Simulation summary

Compound  Symmetry  System  Functional  Remark  Result
Mg4PdPtH8  Cmmm  -  r²SCAN  -  calculated band gap 0.00 eV
HfZr3TiN5  I4mm  F substituting for N (next to 4 Hf and 2 Zr), 1 in 25  GGA-PBEsol  -  substitution energy 0.92 eV
SnAu2Ba2As  P-6m2  Ge atom occupying an As lattice site, 1 of 4 replaced  r2SCAN+SOC  -  density of states within about 0.4 eV of the Fermi level 0.530 states/eV per atom
(11-20)-oriented Cu2NiCo surface  R3m  7.4 Å thin film  r²SCAN  -  net magnetic moment 0.66 μB/atom
In3Y4Mg  I4/mmm  -  PET-MAD-S 1.6 (machine-learned potential)  -  elastic constant C44 43.93 GPa; Poisson's ratio (Hill average) 0.318; longitudinal speed of sound in a polycrystal 3.803 km/s; transverse speed of sound in a polycrystal 1.966 km/s; elastic Debye temperature 219.5 K
TaSn2S4Se2  P-3m1  -  r2SCAN+rVV10  -  density of states within about 0.4 eV of the Fermi level 0.226 states/eV per atom
Pt3Al  Pm-3m  In substituting for Pt, 1 in 24  HSE  -  density of states within about 0.4 eV of the Fermi level 0.383 states/eV per atom
HfWN  P3m1  -  GGA-PBEsol  -  elastic constant C13 186.1 GPa; elastic constant C33 469.3 GPa; elastic constant C44 127.0 GPa; Poisson's ratio (Hill average) 0.278; longitudinal speed of sound in a polycrystal 5.342 km/s; transverse speed of sound in a polycrystal 2.960 km/s
MgMn2F6  R-3  (0001) surface, 10.1 Å film  r2SCAN+rVV10  -  ionization energy 6.43 eV
Cu2Li3Ni7  Pmm2  -  r²SCAN  -  density of states within about 0.4 eV of the Fermi level 0.772 states/eV per atom; spin polarisation near the Fermi level -54.59 %; largest spin moment on one atom 0.590 μB; energy of mixing from Ni7Cu5 and Ni7Li5 in the Pmm2 structure -22.00 meV/atom
Ti4VIr3  I4/mmm  (100) surface, 10.8 Å film  r²SCAN  -  net magnetic moment 0.25 μB/atom
(001)-oriented Mo2WNb3 surface  Imma  20.3 Å thin film  r2SCAN+SOC  doubtful: it includes the strain energy of another functional's geometry  surface energy 2.84 J/m2
Ni2RhHf  P4/mmm  Co atom occupying a Rh lattice site, 1 of 8 replaced  GGA-PBEsol  -  density of states within about 0.4 eV of the Fermi level 0.849 states/eV per atom; spin polarisation near the Fermi level -14.67 %; net spin moment of the cell 2.791 μB; largest spin moment on one atom 0.678 μB
cobalt(II) pyrophosphate  C2/m  -  LDA+U  -  net magnetic moment 0.55 μB/atom
CuPtPd5Co4Fe  Pm  -  MACE-MPA-0 (machine-learned potential)  -  shear modulus (Hill average) 81.13 GPa; Young's modulus (Hill average) 211.3 GPa; highest zone-centre vibration of the computed cell 233.4 cm⁻¹; energy of mixing from FeCo4Pt6Cu and FeCo4Pd6Cu in the Pmm2 structure -5.863 meV/atom; Poisson's ratio (Hill average) 0.302; longitudinal speed of sound in a polycrystal 5.103 km/s
Sn3TiS7Se  Pm  -  TM  -  calculated smallest direct gap 0.803 eV
Hf3Si2  P4/mbm  Cd atom occupying a Hf lattice site (6-fold site), 1 of 18 replaced  GGA-PBEsol  -  substitution energy 2.99 eV
D022 niobium trialuminide  -  As atom occupying a Nb lattice site, 1 of 9 replaced  GGA-PBEsol  -  substitution energy 3.14 eV
HgAg2Br2I2  P2  neutral native Hg interstitial, supercell of 28 atoms  DSH  doubtful  calculated widest gap near the Fermi level 2.190 eV
A15 Cr3Rh  Pm-3n  Mn substituting for Cr, 1 in 24  GGA-PBEsol  doubtful  lattice constant a 4.576 Å; mean distance from the doped site to its 14 nearest neighbours 2.656 Å; change in volume per atom 0.204 %
Sn2Pt  P21/c  -  HISS  -  calculated band gap 0.00 eV
Zr3GeO8  Fmm2  P atom occupying an O lattice site (3-fold site), 1 of 16 replaced  HSE  -  lattice constant a 5.110 Å; lattice constant c 11.12 Å; mean distance from the doped site to its 3 nearest neighbours 2.531 Å; change in volume per atom 9.090 %
Pt6RhRu  P4/mmm  neutral antisite Ru on the Rh sublattice, 32 atoms per supercell, pure elements as reference  PET-OMAD-S (machine-learned potential)  -  formation energy 0.37 eV
(100)-oriented NiZr3 surface  Cmcm  8.0 Å thin film  HSE  -  density of states within about 0.2 eV of the Fermi level 0.680 states/eV per atom
Pt2VS4Te2  C2/m  2D form, 1L  rVV10  doubtful  density of states within about 0.2 eV of the Fermi level 0.449 states/eV per atom; spin polarisation near the Fermi level 82.47 %; largest spin moment on one atom 1.217 μB
NbPt2Pd6  C2/m  -  r2SCAN+D3(BJ)  -  density of states within about 0.2 eV of the Fermi level 0.775 states/eV per atom
silver orthoarsenate  P-43n  Hg atom occupying an Ag lattice site, doped with 16.7% mercury  r²SCAN  -  density of states within about 0.4 eV of the Fermi level 0.115 states/eV per atom
Al3InP2As2  P3m1  S atom occupying a P lattice site (next to 1 Al and 3 In), 1 of 18 replaced  r²SCAN  -  substitution energy 0.32 eV
ScB4  P4/mbm  -  r²SCAN  -  lattice constant a 6.933 Å; lattice constant c 3.904 Å
(0001)-oriented Ru3Nb surface  P63/mmc  6.5 Å thin film  GGA-PBEsol  -  surface energy 2.61 J/m2
Ca2Mg10Al3Ga  C2  -  LDA  -  density of states within about 0.4 eV of the Fermi level 0.342 states/eV per atom
(010)-oriented Rh5W surface  Amm2  8.2 Å thin film  GGA-PBEsol  -  density of states within about 0.2 eV of the Fermi level 1.328 states/eV per atom